In4Ga3AlSe8 (#111), neutral missing Se atom (next to 1 Al and 1 Ga), simulation box of 32 atoms
functional: DFT-PBEsol
electronic density of states near the Fermi level (within about 0.4 eV): 0.144 states/eV per atom

MgCdZn2O4(100) (#119), 11.1 Å thick layer
functional: DFT (LDA)
EA: 4.47 eV

La8SbP3Te4 (#166), neutral antisite Sb on the Te sublattice (site 2 of 2), simulation box of 32 atoms
functional: DFT-r2SCAN
average outward relaxation of the first-neighbor shell around the defect: -0.057 Å
maximum atomic displacement in the host lattice: 0.060 Å

ScPtPd2 (#123), neutral antisite Pd on the Sc sublattice, vs. pure elements, 32 atoms/cell
functional: DFT-HSE06
remark: doubtful: it includes the strain energy of another functional's geometry
ΔEf: 4.37 eV

SrHOCl (#186), I on the Cl site, 1-in-8 replacement
functional: DD-RSH-CAM
calculated width of the largest electronic gap close to EF: 7.739 eV
calculated gap between the highest occupied and lowest unoccupied levels: 7.739 eV

AgCuGeSe3(010) (#9), 12.1 Å thick layer
functional: HISS
calculated direct band gap: 1.249 eV

gallium tantalate (#12)
functional: PET-MAD-S 1.6+D3(BJ) (machine-learned potential)
cell volume per atom: 12.4 Å³ per atom

CoPdNi2(11-20) (#187), 5.1 Å thick layer
functional: vdW-DF-C09
work function: 4.43 eV

RuPtNi2Si8 (#2), neutral antisite Ni on the Si sublattice (next to 3 Ni, 1 Ru and 6 Si), vs. pure elements, 36 atoms/cell
functional: DFT-PBEsol
ΔEf: 0.11 eV

Zr3Nb2N5 (#12)
functional: DFT-PBEsol
formation enthalpy: -1.64 eV/atom

La4Ti3O12 (R-3), Te substituting for Ti (site 1 of 2), 1 in 6
functional: PET-OMat-S (machine-learned potential)
ΔE_sub: 7.58 eV

Pb4STeSe2 (#123)
functional: MACE-MPA-0 (machine-learned potential)
cell volume per atom: 31.0 Å³ per atom

Ti4In3(10-11) (#176), 7.8 Å thick layer
functional: DFT-r2SCAN
⟨dNN⟩: 2.742 Å
slab thickness between the outermost nuclei: 6.846 Å
shortest interatomic contact: 2.477 Å

V2Rh3 (#71)
functional: r2SCAN+SOC
cell volume per atom: 13.5 Å³ per atom

CsHgInCl6 (P312)
functional: DFT-PBEsol
single-crystal elastic constant C33: 16.52 GPa
single-crystal elastic constant C44: 5.84 GPa
Poisson's ratio from the Hill-averaged bulk and shear moduli: 0.358
aggregate compressional wave velocity VP: 2.487 km/s
transverse acoustic velocity vT in polycrystalline form: 1.171 km/s
elastic-constant Debye temperature TD: 121.5 K

ScSeS(100) (#2), 14.9 Å thick layer
functional: DFT-HSE06
EA: 3.47 eV

Sc4Ge2O (#139), Al on the Ge site, 1-in-10 replacement
functional: DFT-HSE06
remark: doubtful: the cells may differ in a second way, such as a distortion that only some of them made, so their differences needn't come from the stated change
electronic density of states near the Fermi level (within about 0.4 eV): 0.615 states/eV per atom

Zn2TaN3 (Cmc21), (100) surface, 9.7 Å film
functional: HISS
EA: 2.66 eV

RbCrCl3(100) (#15), 12.0 Å thick layer
functional: vdW-DF2
remark: not the ground state
EA: 3.36 eV

NaAuBr2 (#166)
functional: DFT-PBEsol
cell volume per atom: 33.5 Å³ per atom

Rb6AlSb3 (#11), neutral native Rb interstitial, simulation box of 40 atoms
functional: DFT (LDA)
calculated width of the largest electronic gap close to EF: 0.244 eV
calculated gap between the highest occupied and lowest unoccupied levels: 0.000 eV

Pd2Au8Ag(100) (#12), 14.0 Å thick layer
functional: HISS
remark: doubtful: it includes the strain energy of another functional's geometry
surface energy: 1.30 J/m2

Pd2Ge (#139)
functional: vdW-DF2
electronic density of states near the Fermi level (within about 0.4 eV): 0.376 states/eV per atom

HfSn2S2TeSe3 (Cm)
functional: r2SCAN+D3(BJ)
remark: doubtful: it includes the strain energy of another functional's geometry
formation enthalpy: -0.78 eV/atom

Cd2HgSSe2 (#119)
functional: PBEsol+D3
formation enthalpy: -0.46 eV/atom

SbSe2 (P-3m1)
functional: rVV10
remark: doubtful: it relaxed to a cell whose proportions differ from the given one's by over 8%
electronic density of states near the Fermi level (within about 0.2 eV): 0.675 states/eV per atom
Fermi velocity averaged over the Fermi surface: 5.066 10⁵ m/s

CaScPt2Al (#119)
functional: DFT-r2SCAN
electronic density of states near the Fermi level (within about 0.2 eV): 0.507 states/eV per atom

CdZn5Se4Te2 (#157)
functional: SevenNet-l3i5 (machine-learned potential)
cell volume per atom: 26.6 Å³ per atom

Ti2Mo(001) (#139), 14.1 Å thick layer
functional: DFT-HSE06
electronic density of states near the Fermi level (within about 0.2 eV): 1.110 states/eV per atom

Ca2AlTaO6 (P21/c), (010) surface, 10.8 Å film
functional: DFT-r2SCAN
IP: 6.13 eV

Sc4Pd2AuIn(11-20) (#166), 7.1 Å thick layer
functional: DFT-PBEsol
electronic density of states near the Fermi level (within about 0.2 eV): 0.932 states/eV per atom

Al5P2AsSb2(100) (#44), 8.2 Å thick layer
functional: optB86b-vdW
EA: 4.27 eV